Simulation summary

1. β1-NiZn [No. 123]: r²SCAN mass per unit volume 8.91 g cm⁻³, energy relative to competing phases -51 meV/atom, cohesive energy of the solid 3.32 eV/atom, DOS(E_F) 0.27 per eV per atom
2. Mg2InSbO6 [No. 146]: r²SCAN computed bandgap 3.08 eV
3. Mg3Pt5 [No. 65]: r²SCAN mean atomic volume 15.4 Å³ per atom
4. MgCd2P2 [No. 164]: r²SCAN effective hole mass m_h* along the direction of largest mass 0.97 m₀, splitting between the top two valence bands at the VBM 0.16 eV, minimum energy separation to the next conduction band for states near the CBM 1.36 eV, smallest energy separation to the next band among states near the valence band maximum 0.00 eV, energy of the lowest opposite-spin conduction state above the conduction band minimum 0.00 eV, energy separation between the VBM and the opposite-spin valence band edge 0.00 eV
5. NaNbN2 [Cm]: r²SCAN mass per unit volume 4.94 g cm⁻³, energy relative to competing phases -242 meV/atom, cohesive energy of the solid 5.26 eV/atom
6. RaGa2S4 [No. 66]: r²SCAN total magnetic moment per atom 0.00 μB/atom
7. TlGa2S2 [P-6m2]: r2SCAN+rVV10, from the optical spectrum intraband plasma frequency 3.61 eV
8. FePSe [No. 14]: r²SCAN largest principal value of the r2SCAN BTE lattice thermal conductivity tensor at 300 K 33.44 W m-1 K-1, phonon mean-free-path at a normalised accumulated thermal conductivity of 0.5 at 300 K (Peierls–Boltzmann equation, r²SCAN) 88.8 nm, lattice contribution to the thermal conductivity at 300 K (directional average, single isotope per element, r2SCAN + BTE) 32.77 W m-1 K-1, four-phonon (4ph) share of scattering among the phonons responsible for heat transport at 300 K from the Peierls–Boltzmann equation in r2SCAN 3 %
9. CaHF (calcium hydride fluoride) [No. 216]: r2SCAN, Reuss's bound at 300 K r2SCAN Reuss-averaged bulk modulus at 300 K 59 GPa
10. NbO2 [Pbcn]: GGA-PBEsol mass per unit volume 5.95 g cm⁻³, DOS(E_F) 0.49 per eV per atom; vs lab value: NbO2 (I41/a): density 5.9 g/cm³ (single crystal, 293 K)
11. Th4Si3Te2 [R-3m]: r²SCAN current spin polarization P (majority minus minority) 0.0 %, min. plasma freq. over all directions 1.44 eV, maximum plasma frequency over all directions 3.85 eV, resistivity scaling figure of merit ρ_0 × λ 24.4 10⁻¹⁶ Ω m², (ρλ)_min (best transport axis) 17.9 10⁻¹⁶ Ω m², ρλ along the worst axis 90.8 10⁻¹⁶ Ω m²
12. LaTiSi3 [No. 194]: GGA-PBEsol resistivity ρ at 300 K 25.7 μΩ·cm